Simulation summary

## β-TaNO, (010) surface, 5.1 Å film
PBE results
mean nearest-neighbor separation: 1.928 Å
slab thickness between the outermost nuclei: 3.956 Å
minimum atomic pair distance r<sub>min</sub>: 1.879 Å

## TiNi2AuZn2 (P4mm), (110) surface, 4.2 Å film
PBE results
mean nearest-neighbor separation: 2.483 Å
slab thickness between the outermost nuclei: 2.761 Å
minimum atomic pair distance r<sub>min</sub>: 2.356 Å

## Mn2Al5 (P4/mbm), (100) surface, 8.8 Å film
PBE results
mean nearest-neighbor separation: 2.589 Å
slab thickness between the outermost nuclei: 8.311 Å
minimum atomic pair distance r<sub>min</sub>: 2.548 Å

## Ag<sub>3</sub>In, (111) thin film, about 10 Å thick, with Cd for the outermost Ag
PBE results
mean nearest-neighbor separation: 2.986 Å
vertical distance between the top and bottom atoms: 8.181 Å
distance from a substituent to the closest unsubstituted atom of the slab: 3.007 Å

## orthorhombic OsB2 (Pmmn), (100) surface, 8.7 Å film
PBE results
mean nearest-neighbor separation: 1.895 Å
slab thickness between the outermost nuclei: 7.073 Å
minimum atomic pair distance r<sub>min</sub>: 1.713 Å

## monoclinic Ag<sub>2</sub>ZnSnO<sub>4</sub> (C2/m, monoclinic), (010) surface, 8.0 Å film
PBE results
mean nearest-neighbor separation: 2.046 Å
slab thickness between the outermost nuclei: 6.748 Å
minimum atomic pair distance r<sub>min</sub>: 1.963 Å

## rock-salt HfC (Fm-3m), (110) surface, 8.2 Å film
PBE results
mean nearest-neighbor separation: 2.249 Å
slab thickness between the outermost nuclei: 6.477 Å
minimum atomic pair distance r<sub>min</sub>: 2.188 Å

## HfSn<sub>2</sub>STe<sub>2</sub>Se<sub>3</sub>, isolated sheet
PBEsol results
mean nearest-neighbor separation: 2.691 Å
vertical distance between the top and bottom atoms: 3.764 Å
a: 3.690 Å
lattice constant b: 20.54 Å
mean bond length at the Se site for 3-fold coordination: 2.694 Å
mean bond length at the Te site for 3-fold coordination: 2.943 Å